Within B2GP-PLYP-D3(BJ)//ωB97X-D3(BJ), gaseous Cr(CO)5(NH3) (name: amminepentacarbonylchromium) (remark: not checked against measurements; spin-contaminated) is found to have a VEA of -0.28 eV, an electron affinity (adiabatic, anion in loosely held pieces) of 0.51 eV and a vertical photodetachment energy of the anion (loosely associated fragments) of 2.06 eV.